Simulation summary

a shorted capacitor of polar (Pca21) ZrO2 (111) between Ru(0001) electrodes, 6 cation planes thick, hcp Ru strained to fit the film, abrupt single-domain model, polarization counted from cubic fluorite, with 1/2 H added for each outermost cation at its top interface, polarized away from the top interface, at the interface that the polarization points away from by r²SCAN+rVV10 (remark: not checked against measurements) -> distance between the film's outermost cation plane and the first electrode plane 3.02 Å, buckling of the interfacial electrode plane 0.15 Å, net charge of the nearer electrode half by Bader partitioning, normalised to interface area 2.38 e/nm², ⟨q_Bader⟩ of the film's outermost H atoms -0.30 e, ⟨q_Bader⟩ of the film's outermost O atoms -1.24 e, signed distance from the film's outermost cation plane to its outermost hydrogen atom (outward positive) 1.62 Å
ferroelectric t-KNbO3(001) (P4mm) between (001)-oriented iridium plates with no voltage across them, 16 cation planes thick, ending in NbO2 below and KO above, fcc Ir strained to fit the film, abrupt single-domain model, polarized toward the top interface, reached by spontaneous reversal from the opposite polarity, at the interface that the polarization points toward by r²SCAN+rVV10 (remark: not checked against measurements) -> distance between the film's outermost cation plane and the first electrode plane 2.63 Å, buckling of the interfacial electrode plane 0.25 Å, net charge of the nearer electrode half by Bader partitioning, normalised to interface area 0.49 e/nm², ⟨q_Bader⟩ of the film's outermost O atoms -1.11 e, signed distance from the film's outermost cation plane to its outermost oxygen atom (outward positive) 0.25 Å
IrO2/o-Hf0.5Zr0.5O2/IrO2 stack in short circuit ((001)-oriented Pca2_1 film, O-terminated (100) electrodes), 8 cation planes thick, ordered alloy, rutile IrO2 strained to fit the film, abrupt single-domain model, polarization counted from cubic fluorite, with 1/2 O added for each outermost cation at its top interface, polarized toward the top interface, reached by spontaneous reversal from the opposite polarity, at the interface that the polarization points toward by r²SCAN+rVV10 (remark: not checked against measurements; the film reconstructed here) -> distance between the film's outermost cation plane and the first electrode plane 1.90 Å, buckling of the interfacial electrode plane 0.43 Å, net charge of the nearer electrode half by Bader partitioning, normalised to interface area 0.20 e/nm², ⟨q_Bader⟩ of the film's outermost O atoms -1.04 e, signed distance from the film's outermost cation plane to its outermost oxygen atom (outward positive) 1.29 Å
Ru/o-HfO2/Ru stack in short circuit ((111)-oriented Pca2_1 film, (0001)-oriented metal), 6 cation planes thick, hcp Ru strained to fit the film, abrupt single-domain model, polarization counted from cubic fluorite, with 1/2 O added for each outermost cation at its top interface, polarized away from the top interface, at the interface that the polarization points toward by r²SCAN+rVV10 (remark: not checked against measurements) -> distance between the film's outermost cation plane and the first electrode plane 2.82 Å, buckling of the interfacial electrode plane 0.16 Å, net charge of the nearer electrode half by Bader partitioning, normalised to interface area -0.64 e/nm², ⟨q_Bader⟩ of the film's outermost O atoms -1.27 e, signed distance from the film's outermost cation plane to its outermost oxygen atom (outward positive) 0.81 Å
MFM capacitor of tetragonal (P4mm) PbZr0.5Ti0.5O3 (001) with its Rh-terminated RhAl(001) top and bottom electrodes shorted, 16 cation planes thick, ending in (Zr,Ti)O2 below and PbO above, ordered alloy, CsCl-type RhAl strained to fit the film, abrupt single-domain model, polarized toward the top interface, at the interface that the polarization points away from by r²SCAN+rVV10 (remark: not checked against measurements; the electrode is strained by up to 5.2%) -> distance between the film's outermost cation plane and the first electrode plane 2.40 Å, buckling of the interfacial electrode plane 0.02 Å, net charge of the nearer electrode half by Bader partitioning, normalised to interface area 2.54 e/nm², ⟨q_Bader⟩ of the film's outermost O atoms -1.18 e, signed distance from the film's outermost cation plane to its outermost oxygen atom (outward positive) 0.36 Å
a shorted capacitor of polar (Pca21) Hf0.5Zr0.5O2 (001) between N-ended HfN(111) electrodes, 8 cation planes thick, ordered alloy, rock-salt HfN strained to fit the film, abrupt single-domain model, polarization counted from cubic fluorite, at the interface that the polarization points toward by r²SCAN+rVV10 (remark: not checked against measurements; the electrode is strained by up to 5.3%; an electrode reconstructed; the film reconstructed here) -> distance between the film's outermost cation plane and the first electrode plane 3.32 Å, buckling of the interfacial electrode plane 2.88 Å, net charge of the nearer electrode half by Bader partitioning, normalised to interface area -1.02 e/nm², ⟨q_Bader⟩ of the film's outermost O atoms -1.30 e, signed distance from the film's outermost cation plane to its outermost oxygen atom (outward positive) 1.43 Å
zero-bias junction of w-Zn0.67Mg0.33O(0001) with Al-terminated RhAl(001) on both sides, 8 cation planes thick, ordered alloy with zigzag chains of the rarer cation, CsCl-type RhAl strained to fit the film, single domain, at the interface that the polarization points away from by r²SCAN+rVV10 (remark: not checked against measurements; the electrode is strained by up to 5.8%; an interface reacted) -> distance between the film's outermost cation plane and the first electrode plane 2.46 Å, buckling of the interfacial electrode plane 0.04 Å, net charge of the nearer electrode half by Bader partitioning, normalised to interface area 7.52 e/nm², ⟨q_Bader⟩ of the film's outermost O atoms -1.54 e, signed distance from the film's outermost cation plane to its outermost oxygen atom (outward positive) 0.71 Å
slab of hexagonal wurtzite Al0.86B0.14N(0001) in contact on both sides with the Mo-terminated surface of short-circuited MoN(0001) electrodes, 8 cation planes thick, ordered alloy with zigzag chains of the rarer cation, NiAs-type MoN strained to fit the film, single domain, at the interface that the polarization points away from by r²SCAN+rVV10 (remark: not checked against measurements; the electrode is strained by up to 6.4%; an interface reacted) -> distance between the film's outermost cation plane and the first electrode plane 2.65 Å, buckling of the interfacial electrode plane 0.09 Å, net charge of the nearer electrode half by Bader partitioning, normalised to interface area 4.26 e/nm², ⟨q_Bader⟩ of the film's outermost N atoms -2.15 e, signed distance from the film's outermost cation plane to its outermost nitrogen atom (outward positive) 1.03 Å